DFT results

1. YLiPo2 (space group R-3m, No. 166): PBEsol Voigt–Reuss–Hill shear modulus 20.02 GPa, Young's modulus (Voigt–Reuss–Hill average) 50.19 GPa, C11 67.88 GPa, C12 19.98 GPa, C13 20.30 GPa
2. Nb4CrMn3 (space group P4/mmm): PET-OMat-S (machine-learned potential) Voigt–Reuss–Hill shear modulus 78.86 GPa, Young's modulus (Voigt–Reuss–Hill average) 209.6 GPa, C11 368.2 GPa, C12 123.3 GPa, C13 121.9 GPa, C33 366.5 GPa
3. Co2RuNi2Al5 (space group P4mm): SevenNet-l3i5 (machine-learned potential) Voigt–Reuss–Hill shear modulus 63.38 GPa, Young's modulus (Voigt–Reuss–Hill average) 170.1 GPa, C11 242.8 GPa, C12 153.6 GPa, C13 147.1 GPa, C33 237.6 GPa
4. BiHgNaCs (space group R3m, No. 160): PET-OMat-S (machine-learned potential) Voigt–Reuss–Hill shear modulus 3.02 GPa, Young's modulus (Voigt–Reuss–Hill average) 7.93 GPa, C11 20.51 GPa, C12 12.28 GPa, C13 -1.63 GPa, C33 12.65 GPa
5. AgInSiSe4 (space group I-4): PET-OMAD-S (machine-learned potential) Voigt–Reuss–Hill shear modulus 19.74 GPa, Young's modulus (Voigt–Reuss–Hill average) 49.68 GPa, C11 51.23 GPa, C12 28.04 GPa, C13 25.04 GPa, C33 49.57 GPa
6. Nb2ZrN (space group P4/nmm, No. 129): PET-OMat-S (machine-learned potential) Voigt–Reuss–Hill shear modulus 51.07 GPa, Young's modulus (Voigt–Reuss–Hill average) 140.2 GPa, C11 271.8 GPa, C12 130.3 GPa, C13 139.5 GPa, C33 293.7 GPa
7. SnAu5As2 (space group Immm, No. 71): MACE-MPA-0 (machine-learned potential) (remark: doubtful: it relaxed to a cell whose proportions differ from the given one's by over 8%) Voigt–Reuss–Hill shear modulus 9.50 GPa, Young's modulus (Voigt–Reuss–Hill average) 27.49 GPa, Poisson's ratio (Voigt–Reuss–Hill average) 0.447, longitudinal sound velocity vl (polycrystalline) 2.796 km s⁻¹, polycrystalline transverse sound velocity 0.866 km s⁻¹, Debye temperature (elastic) 107.3 K
8. AlCr2LuO6 (space group R3, No. 146): r2SCAN Voigt–Reuss–Hill shear modulus 105.2 GPa, Young's modulus (Voigt–Reuss–Hill average) 271.5 GPa, C11 368.1 GPa, C12 172.2 GPa, C13 141.6 GPa, C33 306.6 GPa
9. cubic CsHgCl3 (space group Pm-3m): MACE-MPA-0 (machine-learned potential) Voigt–Reuss–Hill shear modulus 11.20 GPa, Young's modulus (Voigt–Reuss–Hill average) 29.87 GPa, C11 45.13 GPa, C12 22.15 GPa, C44 11.02 GPa, Poisson's ratio (Voigt–Reuss–Hill average) 0.333
10. TiRh4In3 (space group I4/mmm): MACE-MPA-0 (machine-learned potential) (remark: doubtful: it relaxed to a cell whose proportions differ from the given one's by over 8%) Voigt–Reuss–Hill shear modulus 27.07 GPa, Young's modulus (Voigt–Reuss–Hill average) 75.87 GPa, C11 223.5 GPa, C12 74.22 GPa, C13 139.4 GPa, C33 132.4 GPa
11. MoPd4Au3 (space group I4/mmm): PET-OMat-S (machine-learned potential) Voigt–Reuss–Hill shear modulus 53.39 GPa, Young's modulus (Voigt–Reuss–Hill average) 144.3 GPa, maximum zone-centre vibrational frequency of the computational cell 203.0 cm-1, Poisson's ratio (Voigt–Reuss–Hill average) 0.352, longitudinal sound velocity vl (polycrystalline) 4.049 km s⁻¹, polycrystalline transverse sound velocity 1.936 km s⁻¹
12. MoTa2Ti (space group Immm, No. 71): PET-OMat-S (machine-learned potential) Voigt–Reuss–Hill shear modulus 46.96 GPa, Young's modulus (Voigt–Reuss–Hill average) 129.1 GPa, Poisson's ratio (Voigt–Reuss–Hill average) 0.374, longitudinal sound velocity vl (polycrystalline) 4.390 km s⁻¹, polycrystalline transverse sound velocity 1.968 km s⁻¹, Debye temperature (elastic) 255.4 K